Simulation summary

| compound | symmetry | method | total (electronic + ionic) dielectric constant |
|---|---|---|---|
| hexagonal lithium vanadium disulfide | P63/mmc, hexagonal | r2SCAN+rVV10, with PBEsol+U's ε∞ | 20.4 |